Simulation summary

a free-standing (101) film of 6 cation layers cut from tetragonal (P42/nmc) ZrO2, indexed on a 3.6 × 3.6 × 5.2 Å cell, bare, doped with 2 Lu for Zr and 1 O vacancy per 45 Å² cell, dopants in the outermost cation layer; r²SCAN+rVV10 (remark: not checked against measurements); Lu incorporation energy from bixbyite Lu2O3 with monoclinic ZrO2 formed -0.365 eV per Lu; dopant-induced shift in the vacuum-level step ΔE_vac (dopant side minus far side) -0.30 eV